Relaxed structures from a DFT study of the In vacancy at the In core of the 30° Shockley partial in InP (F-43m)

They can include metastable forms and reference structures, such as a clean host or a free molecule. Learned potentials proposed many of the starting structures, and made any amorphous part.

The defect in the dipole's cell (In287P288, charge -2, net moment 1 μB), relaxed in r2SCAN:
575
Lattice="22.3452 -20.4671 0.9988 21.172 20.4671 -0.9253 0 0 16.707" pbc="T T T"
P 13.006 9.804 -0.403
In 27.552 7.215 -0.267
P 27.517 9.774 -0.261
In 29.916 10.636 -0.346
In 15.43 10.652 -0.27
P 17.898 6.393 -0.23
P 25.146 6.367 -0.208
In 20.32 7.227 -0.199
P 20.289 9.786 -0.206
In 22.706 10.629 -0.206
P 15.46 13.216 -0.237
P 22.708 13.188 -0.158
In 25.117 14.042 -0.195
In 17.887 14.051 -0.164
P 17.961 16.61 -0.068
P 25.152 16.598 -0.105
In 15.81 0.429 0.016
In 20.387 17.47 -0.048
P 13.462 -0.453 0.07
In 13.51 -3.001 0.278
In 27.998 -2.953 0.256
P 30.528 -7.203 0.398
In 30.318 0.527 0.38
In 11.176 -6.529 0.486
P 11.19 -4.02 0.5
P 32.825 -3.581 0.539
P 8.744 -7.289 0.625
In 32.905 -6.186 0.551
In 6.376 -2.978 0.755
In 35.262 -2.833 0.912
P 6.454 -0.423 0.938
In 4.109 0.45 1.009
P 42.95 -0.437 1.108
In 40.561 0.435 1.174
P 4.414 2.997 1.254
In 6.873 3.817 1.321
P 35.478 -0.212 1.417
P 6.929 6.383 1.425
In 35.971 3.857 1.533
P 35.962 6.406 1.555
In 9.367 7.212 1.611
P 11.884 2.915 1.716
P 33.61 2.894 1.713
In 31.144 7.265 1.682
P 31.137 9.812 1.724
In 11.795 10.697 1.663
P 9.907 -0.63 1.758
In 14.29 3.822 1.835
P 14.243 6.386 1.76
P 28.756 6.39 1.82
In 16.666 7.235 1.847
P 16.651 9.798 1.827
In 26.315 10.621 1.837
P 19.184 2.979 1.945
P 26.444 2.951 1.932
In 28.852 3.828 1.876
P 21.527 6.376 1.897
In 23.943 7.216 1.883
P 23.906 9.775 1.881
In 19.073 10.638 1.881
P 19.09 13.198 1.927
P 26.307 13.177 1.882
In 21.508 14.045 1.939
In 26.572 0.375 2.031
P 33.492 0.676 2.026
In 21.602 3.817 1.955
P 21.568 16.605 2.037
In 23.983 17.47 2.006
P 24.158 -0.444 2.089
In 12.187 0.38 2.118
In 19.341 0.426 2.117
P 16.938 -0.424 2.162
P 19.54 -17.474 2.3
In 21.949 -16.616 2.254
P 22.013 -14.058 2.337
In 24.431 -13.206 2.343
In 21.992 -6.392 2.334
P 21.921 -3.839 2.253
P 29.279 -3.807 2.338
In 17.087 -2.977 2.287
In 24.339 -2.993 2.261
In 17.195 -13.207 2.397
P 17.197 -10.651 2.423
P 24.45 -10.649 2.371
In 19.606 -9.796 2.374
In 26.872 -9.796 2.418
P 19.579 -7.241 2.351
P 26.864 -7.242 2.385
In 14.745 -6.394 2.439
P 14.692 -3.84 2.385
In 29.284 -6.343 2.459
In 9.952 -3.054 2.524
P 31.731 -10.677 2.562
In 12.374 -9.821 2.56
P 12.355 -7.274 2.602
P 34.155 -7.196 2.611
In 7.538 -6.439 2.724
In 31.629 -2.544 2.679
In 36.576 -6.348 2.824
P 7.557 -3.895 2.8
P 36.639 -3.776 2.907
In 39.097 -3.002 3.025
In 7.887 0.391 2.967
P 2.967 -0.436 3.108
P 39.367 -0.453 3.243
In 0.58 0.435 3.169
In 30.297 0.034 3.383
In 37.003 0.43 3.391
P 8.119 2.937 3.413
P 37.146 2.992 3.597
In 10.577 3.725 3.736
In 32.317 3.897 3.742
P 10.586 6.315 3.726
P 32.355 6.435 3.748
In 34.765 7.247 3.655
In 13 7.223 3.83
P 13.001 9.798 3.777
In 29.931 10.636 3.828
P 30.051 2.771 3.859
P 17.886 6.381 3.948
In 27.561 7.227 3.912
P 27.525 9.784 3.918
In 15.421 10.661 3.901
P 15.441 13.231 3.927
P 15.525 2.972 3.961
P 22.823 2.969 4.049
In 17.951 3.82 4.018
In 25.237 3.803 4.003
P 25.155 6.368 3.967
In 20.308 7.222 3.98
P 20.284 9.783 3.971
In 22.701 10.629 3.974
P 22.711 13.19 4.02
In 25.123 14.046 3.984
In 17.872 14.051 4.017
P 27.829 -0.462 4.095
P 17.936 16.61 4.124
P 25.179 16.607 4.075
In 20.361 17.465 4.134
P 20.584 -0.434 4.193
In 15.662 0.422 4.222
In 22.985 0.414 4.176
P 23.133 -17.474 4.344
In 25.558 -16.614 4.347
In 20.717 -2.987 4.335
P 13.232 -0.437 4.34
In 18.36 -16.608 4.407
P 25.633 -14.056 4.437
In 20.808 -13.2 4.431
P 23.208 -7.242 4.43
In 18.374 -6.394 4.442
P 25.557 -3.851 4.368
P 18.313 -3.84 4.366
In 27.982 -2.999 4.365
P 18.4 -14.052 4.475
In 28.062 -13.21 4.503
P 20.816 -10.644 4.46
P 28.093 -10.648 4.518
In 15.995 -9.806 4.52
In 23.233 -9.796 4.455
P 15.971 -7.253 4.507
In 25.63 -6.399 4.456
In 13.471 -2.986 4.466
P 13.598 -10.675 4.612
In 30.519 -9.786 4.63
P 30.536 -7.222 4.565
P 33.05 -3.814 4.603
In 11.121 -6.377 4.676
In 32.971 -6.351 4.714
P 11.066 -3.799 4.702
P 8.738 -7.278 4.8
In 6.425 -3.007 4.925
In 33.505 0.61 4.92
In 35.449 -3.013 5.056
P 6.655 -0.446 5.078
In 4.242 0.428 5.175
P 42.87 -0.441 5.303
P 35.741 -0.469 5.405
In 40.48 0.428 5.386
P 4.435 2.985 5.427
In 6.878 3.823 5.483
P 6.929 6.385 5.597
In 35.933 3.899 5.665
P 35.973 6.442 5.735
P 33.567 3.032 5.768
In 9.364 7.208 5.784
P 31.375 -0.423 5.93
P 11.835 2.888 5.916
In 28.875 3.736 5.92
P 14.226 6.365 5.945
In 31.151 7.234 5.867
P 31.138 9.787 5.897
In 11.801 10.656 5.867
In 14.269 3.796 6.024
P 28.776 6.321 5.962
In 16.652 7.226 6.022
P 16.64 9.792 5.998
In 26.314 10.613 6.015
P 19.195 2.98 6.118
P 26.45 2.95 6.087
In 21.613 3.819 6.129
P 21.529 6.377 6.073
In 23.946 7.211 6.054
P 23.904 9.771 6.058
In 19.065 10.631 6.057
P 19.085 13.192 6.101
P 26.299 13.168 6.064
In 21.503 14.043 6.114
In 26.641 0.393 6.182
P 21.562 16.603 6.208
In 23.974 17.474 6.172
P 16.979 -0.435 6.267
P 24.214 -0.438 6.263
In 19.373 0.426 6.258
In 21.933 -16.613 6.441
P 21.93 -3.833 6.437
In 17.103 -2.988 6.445
In 24.348 -2.989 6.438
P 19.524 -17.481 6.49
P 22.005 -14.055 6.516
In 24.422 -13.196 6.523
P 24.451 -10.638 6.548
P 19.584 -7.235 6.535
In 21.997 -6.388 6.514
P 14.714 -3.866 6.521
P 29.282 -3.802 6.499
In 12.092 0.393 6.523
In 17.205 -13.191 6.574
P 17.203 -10.638 6.605
In 19.612 -9.79 6.554
In 26.876 -9.788 6.596
P 26.874 -7.23 6.557
In 14.759 -6.42 6.598
In 29.302 -6.356 6.628
In 31.73 -2.889 6.552
P 31.729 -10.686 6.738
In 12.376 -9.849 6.699
P 12.366 -7.302 6.699
P 34.172 -7.25 6.83
In 7.533 -6.464 6.909
In 9.928 -3.109 6.914
In 36.59 -6.398 7.035
P 7.528 -3.918 7.012
P 36.657 -3.838 7.164
In 39.082 -2.986 7.226
P 2.966 -0.431 7.228
In 0.58 0.436 7.305
In 7.658 0.435 7.271
P 39.227 -0.423 7.448
In 36.81 0.469 7.566
P 8.085 2.959 7.597
P 9.923 -0.634 7.739
P 37.075 3.014 7.753
In 34.758 7.266 7.839
In 10.561 3.74 7.94
In 32.371 3.825 7.901
P 10.574 6.322 7.907
P 32.369 6.394 7.932
In 12.997 7.213 8.021
P 13.007 9.784 7.977
In 29.921 10.61 7.998
In 30.257 0.41 8.093
P 15.557 2.981 8.135
P 30.004 2.96 8.076
P 17.893 6.398 8.124
P 25.159 6.357 8.137
In 27.576 7.176 8.061
P 27.525 9.742 8.082
P 20.281 9.788 8.15
In 15.431 10.638 8.09
P 15.459 13.201 8.128
P 22.834 2.964 8.222
In 17.972 3.842 8.188
In 25.252 3.796 8.178
In 20.316 7.23 8.156
In 22.699 10.626 8.15
P 22.696 13.185 8.199
In 17.882 14.049 8.195
In 25.106 14.034 8.162
P 27.834 -0.439 8.297
In 22.994 0.408 8.341
P 17.954 16.609 8.299
P 25.126 16.589 8.253
In 20.376 17.472 8.315
P 13.522 -0.486 8.449
P 20.577 -0.427 8.368
In 15.86 0.442 8.367
P 23.136 -17.474 8.517
In 25.56 -16.612 8.514
P 18.305 -3.832 8.546
P 25.59 -3.833 8.539
In 20.712 -2.98 8.512
In 18.313 -16.62 8.581
P 25.632 -14.054 8.608
In 20.799 -13.203 8.611
P 20.82 -10.645 8.638
In 23.235 -9.792 8.634
P 23.219 -7.235 8.607
In 18.369 -6.388 8.621
In 25.642 -6.387 8.631
In 13.55 -3.041 8.632
In 28.021 -2.982 8.557
P 18.39 -14.059 8.653
In 28.062 -13.212 8.678
P 28.093 -10.648 8.695
In 15.987 -9.801 8.701
P 15.963 -7.246 8.691
P 30.528 -7.22 8.746
P 13.58 -10.647 8.796
In 30.521 -9.789 8.805
In 11.181 -6.579 8.834
P 11.229 -4.062 8.843
P 32.967 -3.729 8.756
In 32.946 -6.307 8.863
P 8.745 -7.312 8.973
In 6.35 -3.017 9.11
In 35.399 -2.932 9.233
P 6.386 -0.453 9.275
In 4.051 0.464 9.374
P 42.903 -0.433 9.466
In 40.502 0.427 9.519
P 35.594 -0.394 9.643
P 4.409 3.001 9.611
In 6.866 3.832 9.678
P 6.923 6.392 9.783
In 35.91 3.88 9.873
P 35.97 6.432 9.912
P 9.98 -0.644 9.986
P 33.517 3.093 10.025
In 9.362 7.218 9.969
In 31.16 7.247 10.03
In 11.79 10.694 10.037
P 11.897 2.924 10.065
P 14.246 6.39 10.128
P 31.141 9.799 10.073
In 14.308 3.829 10.197
In 28.848 3.788 10.202
P 21.537 6.377 10.245
P 28.775 6.357 10.157
In 16.669 7.24 10.207
In 23.955 7.211 10.229
P 16.649 9.802 10.194
P 23.914 9.772 10.229
In 19.072 10.641 10.24
In 26.326 10.614 10.177
P 26.314 13.172 10.227
P 31.224 -0.441 10.34
P 19.199 2.982 10.292
P 26.442 2.956 10.284
In 21.618 3.819 10.302
P 19.083 13.202 10.29
In 21.502 14.048 10.298
P 24.211 -0.438 10.443
In 26.629 0.4 10.389
P 21.555 16.607 10.4
In 23.97 17.47 10.368
P 16.983 -0.424 10.502
In 12.258 0.406 10.457
In 19.382 0.43 10.458
In 21.924 -16.618 10.61
P 21.938 -3.83 10.607
In 17.11 -2.979 10.637
In 24.359 -2.989 10.612
P 19.513 -17.481 10.652
P 22.003 -14.059 10.692
In 24.422 -13.206 10.701
P 24.446 -10.647 10.727
In 19.612 -9.789 10.728
P 19.588 -7.234 10.707
P 26.857 -7.241 10.738
In 22.001 -6.385 10.688
P 14.721 -3.856 10.741
P 29.231 -3.832 10.704
In 33.475 0.632 10.724
In 17.199 -13.193 10.752
P 17.204 -10.639 10.779
In 26.869 -9.797 10.774
In 14.759 -6.41 10.79
In 29.281 -6.383 10.815
In 9.973 -3.111 10.831
In 31.647 -2.926 10.775
P 31.725 -10.674 10.919
In 12.379 -9.835 10.913
P 12.367 -7.289 10.952
P 34.148 -7.196 10.993
In 7.548 -6.454 11.076
P 7.569 -3.9 11.142
In 36.584 -6.387 11.205
In 7.834 0.421 11.196
P 36.639 -3.828 11.312
In 39.084 -3.005 11.395
P 2.935 -0.435 11.471
In 0.543 0.435 11.526
P 39.34 -0.454 11.612
In 36.949 0.384 11.716
P 8.147 2.93 11.745
P 37.095 2.966 11.924
In 34.775 7.268 12.015
In 10.61 3.738 12.101
In 32.374 3.972 12.142
P 10.588 6.325 12.077
P 32.353 6.501 12.139
In 13.001 7.239 12.196
In 27.572 7.229 12.246
P 12.997 9.819 12.152
In 29.942 10.626 12.185
P 15.544 2.977 12.315
P 30.036 2.962 12.301
P 17.897 6.385 12.302
P 25.166 6.369 12.317
In 20.319 7.225 12.331
P 20.293 9.786 12.323
P 27.532 9.786 12.261
In 22.711 10.631 12.322
In 15.423 10.665 12.273
P 15.435 13.233 12.32
In 25.133 14.047 12.333
P 22.829 2.97 12.401
In 17.967 3.825 12.368
In 25.24 3.807 12.374
P 22.72 13.192 12.369
In 17.866 14.056 12.383
P 25.194 16.609 12.419
P 20.6 -0.428 12.546
P 27.749 -0.45 12.543
In 23.005 0.416 12.527
P 17.919 16.615 12.499
In 20.348 17.468 12.501
P 13.29 -0.441 12.641
In 15.704 0.428 12.553
In 30.146 0.386 12.561
P 23.123 -17.474 12.694
In 25.551 -16.612 12.704
P 18.32 -3.833 12.725
P 25.567 -3.839 12.727
In 20.725 -2.981 12.689
In 18.313 -16.625 12.753
P 18.392 -14.062 12.828
P 25.63 -14.053 12.792
In 20.799 -13.204 12.787
P 20.816 -10.645 12.816
In 23.232 -9.793 12.812
P 23.21 -7.237 12.787
In 18.38 -6.387 12.797
In 25.633 -6.391 12.818
In 13.484 -2.992 12.806
In 27.993 -2.99 12.776
In 28.059 -13.205 12.864
P 28.093 -10.642 12.875
In 16.002 -9.795 12.878
P 15.977 -7.244 12.869
P 30.528 -7.208 12.93
P 13.605 -10.656 12.977
In 30.52 -9.779 12.989
In 11.129 -6.38 13.015
P 11.078 -3.802 13.022
P 32.953 -3.683 12.96
In 32.938 -6.269 13.053
P 8.746 -7.283 13.155
In 6.441 -3 13.274
In 35.424 -2.961 13.413
P 6.71 -0.438 13.371
In 4.277 0.426 13.499
In 33.522 0.614 13.541
P 42.85 -0.437 13.672
In 40.452 0.427 13.756
P 4.448 2.983 13.771
In 6.896 3.81 13.835
P 35.804 -0.454 13.856
P 6.941 6.379 13.943
In 35.943 3.903 14.022
P 35.983 6.448 14.091
In 9.373 7.218 14.141
P 33.571 3.092 14.198
In 11.783 10.731 14.218
P 11.863 2.904 14.254
P 14.24 6.375 14.296
P 28.759 6.4 14.337
In 31.161 7.247 14.272
P 31.142 9.802 14.273
In 14.282 3.806 14.377
In 28.825 3.84 14.368
P 21.535 6.377 14.423
In 16.664 7.231 14.377
In 23.951 7.215 14.405
P 16.653 9.795 14.357
P 23.91 9.774 14.407
In 19.077 10.634 14.41
In 26.32 10.619 14.362
P 26.309 13.174 14.413
P 19.197 2.981 14.471
P 26.432 2.961 14.469
In 21.614 3.819 14.483
P 19.097 13.194 14.453
In 21.515 14.046 14.465
In 23.995 17.476 14.522
P 16.97 -0.43 14.625
P 24.174 -0.435 14.645
In 19.364 0.427 14.607
In 26.592 0.401 14.647
P 21.579 16.605 14.556
P 19.512 -17.48 14.831
In 21.924 -16.615 14.789
P 21.926 -3.831 14.794
In 17.093 -2.982 14.798
In 24.342 -2.984 14.802
P 31.428 -0.281 14.753
In 12.04 0.369 14.752
P 22.003 -14.056 14.87
In 17.21 -13.183 14.927
In 24.421 -13.196 14.879
P 24.451 -10.638 14.903
In 19.614 -9.785 14.909
P 19.583 -7.231 14.892
P 26.869 -7.226 14.918
In 21.997 -6.385 14.872
P 14.701 -3.85 14.884
P 29.256 -3.792 14.891
P 17.206 -10.631 14.963
In 26.875 -9.785 14.956
In 14.753 -6.403 14.954
In 29.292 -6.346 14.998
In 31.661 -2.813 15
P 31.731 -10.671 15.094
In 12.376 -9.827 15.061
P 12.36 -7.28 15.06
P 34.124 -7.149 15.195
In 9.94 -3.057 15.223
In 7.54 -6.446 15.262
In 36.561 -6.348 15.409
P 7.545 -3.902 15.359
P 36.582 -3.779 15.561
In 39.04 -2.98 15.593
P 3.007 -0.428 15.564
In 0.613 0.436 15.646
In 7.732 0.413 15.598
P 39.241 -0.423 15.857
P 8.099 2.953 15.945
P 9.997 -0.618 15.952
In 36.84 0.493 15.983
P 37.109 3.032 16.105
In 34.759 7.269 16.191
In 10.573 3.729 16.282
In 32.382 3.793 16.328
P 10.582 6.32 16.256
P 32.383 6.375 16.334
In 12.997 7.228 16.36
P 15.554 2.976 16.488
P 29.99 3.025 16.458
In 17.965 3.835 16.542
P 22.819 2.968 16.584
In 25.236 3.807 16.56
P 20.534 -0.43 16.731
P 27.863 -0.412 16.699
In 22.941 0.411 16.709
P 23.146 -17.473 16.859
In 18.344 -16.61 16.935
In 25.573 -16.615 16.862
P 18.288 -3.83 16.903
P 25.576 -3.829 16.899
In 20.697 -2.982 16.868
P 18.397 -14.053 17.006
P 25.641 -14.055 16.957
In 20.806 -13.199 16.966
In 28.074 -13.216 17.028
P 20.821 -10.643 16.992
P 28.101 -10.649 17.048
In 23.236 -9.79 16.99
P 15.952 -7.238 17.048
P 23.218 -7.235 16.963
In 18.359 -6.385 16.976
In 25.64 -6.381 16.997
In 15.984 -9.794 17.056
P 13.579 -10.643 17.154
In 30.525 -9.774 17.163
